amorphous In-Ga-Zn oxide (In:Ga:Zn = 2:1:2), O atom (of those within 4 Å) whose 1s level changes most at an O vacancy (charge 0) / LAK with a full core hole on r2SCAN geometries (remark: such values missed their lab check; a learned potential made the glass; some sites may ionize in a larger cell; some sites include a lasting rearrangement of the glass) / shift of the centroid of the O K-edge absorption (relative to the same atom without the defect, mean over 27 sites): -0.01 eV / shift of the centroid of the O K-edge absorption (relative to the same atom without the defect, lowest of 27 sites): -0.40 eV / shift of the centroid of the O K-edge absorption (relative to the same atom without the defect, highest of 27 sites): 0.44 eV / scatter (1σ) of the shift of the centroid of the O K-edge absorption (over 27 sites): 0.19 eV / shift of the centroid of the O K-edge absorption (relative to the same atom without the defect, mean over the 5 sites where it's bonded to 2 In, 1 Ga and 1 Zn): -0.13 eV
a-In-Zn-O (cation ratio In:Zn = 1:5), O atom (of those within 4 Å) whose 1s level changes most at an O vacancy (charge 0) / r2SCAN with a full core hole (remark: such values missed their lab check; a learned potential made the glass; some sites may ionize in a larger cell; some sites include a lasting rearrangement of the glass) / shift of the centroid of the O K-edge absorption (relative to the same atom without the defect, mean over 24 sites): -0.05 eV / shift of the centroid of the O K-edge absorption (relative to the same atom without the defect, lowest of 24 sites): -0.54 eV / shift of the centroid of the O K-edge absorption (relative to the same atom without the defect, highest of 24 sites): 0.34 eV / scatter (1σ) of the shift of the centroid of the O K-edge absorption (over 24 sites): 0.22 eV / shift of the centroid of the O K-edge absorption (relative to the same atom without the defect, mean over the 9 sites where it's bonded to 1 In and 3 Zn): -0.05 eV / shift of the centroid of the O K-edge absorption (relative to the same atom without the defect, mean over the 8 sites where it's bonded to 4 Zn): -0.04 eV